First-principles data

Calculations on NiAs-type VP in P6<sub>3</sub>/mmc, no. 194 with DFT (PBEsol) yield a phonon-limited basal-plane resistivity at 300 K of 38.06 μΩ-cm, a phonon resistivity ρ<sub>ph</sub> parallel to c at T = 300 K of 21.98 μΩ-cm and an electron mean free path at 300 K of 5.257 nm. Calculations on SrZn<sub>5</sub> in P6/mmm, no. 191 (keeping the LaZn<sub>5</sub> lattice) with DFT (PBEsol) yield a phonon-limited basal-plane resistivity at 300 K of 15.78 μΩ-cm, a phonon resistivity ρ<sub>ph</sub> parallel to c at T = 300 K of 10.42 μΩ-cm, an electron-phonon mass enhancement parameter λ of 0.422 and an electron mean free path at 300 K of 9.930 nm.